Within rev-vdW-DF2, an ordered monolayer of the sulfonic acid C10H5F17O3S (R-SO3H → RSO3* + ½ H2, R = 1H,1H,2H,2H-perfluorodecyl) on (111) face of bare copper (molecules packed at 3.04 per nm², 1 to a cell) (remark: not checked against measurements) is found to have an average reaction energy per adsorbate (uncoated surface and gas as reference, negative = favourable) of -1.60 eV, a monolayer formation energy per unit area from the uncoated surface and the gas (negative if favourable) of -4.9 eV/nm² and a substrate work function before coating of 5.06 eV.
the oxidative addition of HCl to Rh(acac)(CO) to form RhH(acac)Cl(CO) in the gas phase (acac: acetylacetonate) was studied in ωB97M-V//ωB97X-D3(BJ) (remark: this method missed its lab check on transition metals' reaction enthalpies), where its enthalpy of reaction at 298 K equals -116.7 kJ/mol, its ΔG of reaction at 100 °C and 1 bar equals -62.7 kJ/mol, its ΔG of reaction at 200 °C and 1 bar equals -47.9 kJ/mol, its ΔG of reaction at 300 °C and 1 bar equals -33.3 kJ/mol and its ΔG of reaction at 400 °C and 1 bar equals -18.7 kJ/mol.